1. H interstitial in 1:2:1 (In:Ga:Zn) amorphous In-Ga-Zn oxide, 171-atom sample no. 2: r²SCAN + transition-state theory (remark: a learned potential made the glass; not checked against measurements) hydrogen/deuterium diffusion coefficient ratio, D$_H$/D$_D$, at 100 °C 1.4, hydrogen/deuterium diffusion coefficient ratio, D$_H$/D$_D$, at 200 °C 1.5, hydrogen/deuterium diffusion coefficient ratio, D$_H$/D$_D$, at 300 °C 1.6, hydrogen/deuterium diffusion coefficient ratio, D$_H$/D$_D$, at 400 °C 1.5
2. interstitial H in amorphous Ga-Zn oxide (Ga:Zn = 1:1), 162-atom sample no. 8: r²SCAN + transition-state theory (remark: a learned potential made the glass; not checked against measurements) hydrogen/deuterium diffusion coefficient ratio, D$_H$/D$_D$, at 100 °C 2.5, hydrogen/deuterium diffusion coefficient ratio, D$_H$/D$_D$, at 200 °C 1.8, hydrogen/deuterium diffusion coefficient ratio, D$_H$/D$_D$, at 300 °C 1.6, hydrogen/deuterium diffusion coefficient ratio, D$_H$/D$_D$, at 400 °C 1.4
3. H interstitial in 2:1:1 (In:Ga:Zn) amorphous In-Ga-Zn oxide, 171-atom sample no. 4: r²SCAN + transition-state theory (remark: a learned potential made the glass; not checked against measurements) hydrogen/deuterium diffusion coefficient ratio, D$_H$/D$_D$, at 100 °C 2.3, hydrogen/deuterium diffusion coefficient ratio, D$_H$/D$_D$, at 200 °C 2.1, hydrogen/deuterium diffusion coefficient ratio, D$_H$/D$_D$, at 300 °C 1.9, hydrogen/deuterium diffusion coefficient ratio, D$_H$/D$_D$, at 400 °C 1.8
4. interstitial hydrogen in amorphous indium zinc oxide (In:Zn = 1:3), 153-atom sample no. 3: r²SCAN + transition-state theory (remark: a learned potential made the glass; not checked against measurements) hydrogen/deuterium diffusion coefficient ratio, D$_H$/D$_D$, at 100 °C 1.5, hydrogen/deuterium diffusion coefficient ratio, D$_H$/D$_D$, at 200 °C 1.5, hydrogen/deuterium diffusion coefficient ratio, D$_H$/D$_D$, at 300 °C 1.5, hydrogen/deuterium diffusion coefficient ratio, D$_H$/D$_D$, at 400 °C 1.4
5. H interstitial in 3:1:2 (In:Ga:Zn) amorphous In-Ga-Zn oxide, 168-atom sample no. 7: r²SCAN + transition-state theory (remark: a learned potential made the glass; not checked against measurements) hydrogen/deuterium diffusion coefficient ratio, D$_H$/D$_D$, at 100 °C 2.4, hydrogen/deuterium diffusion coefficient ratio, D$_H$/D$_D$, at 200 °C 1.9, hydrogen/deuterium diffusion coefficient ratio, D$_H$/D$_D$, at 300 °C 1.7, hydrogen/deuterium diffusion coefficient ratio, D$_H$/D$_D$, at 400 °C 1.5
6. interstitial H in amorphous In-Ga oxide (In:Ga = 1:2), 180-atom sample no. 7: r²SCAN + transition-state theory (remark: a learned potential made the glass; not checked against measurements) hydrogen/deuterium diffusion coefficient ratio, D$_H$/D$_D$, at 100 °C 2.8, hydrogen/deuterium diffusion coefficient ratio, D$_H$/D$_D$, at 200 °C 2.1, hydrogen/deuterium diffusion coefficient ratio, D$_H$/D$_D$, at 300 °C 1.8, hydrogen/deuterium diffusion coefficient ratio, D$_H$/D$_D$, at 400 °C 1.6
7. H interstitial in 4:1:1 (In:Ga:Sn) amorphous In-Ga-Sn oxide, 155-atom sample no. 1: r²SCAN + transition-state theory (remark: a learned potential made the glass; not checked against measurements) hydrogen/deuterium diffusion coefficient ratio, D$_H$/D$_D$, at 100 °C 2.0, hydrogen/deuterium diffusion coefficient ratio, D$_H$/D$_D$, at 200 °C 1.6, hydrogen/deuterium diffusion coefficient ratio, D$_H$/D$_D$, at 300 °C 1.4, hydrogen/deuterium diffusion coefficient ratio, D$_H$/D$_D$, at 400 °C 1.3